[LDA] Si₂CGe in P3m1, neutral Si vacancy defect (site 5 of 6), simulation box of 36 atoms: D(E) averaged from about 0.4 eV below to about 0.4 eV above E_F = 0.186 states/eV per atom